Simulation summary

DFT-PBEsol gives tetragonal AgCuSn2 in P4/mmm, No. 123 a c44 of -2.24 GPa.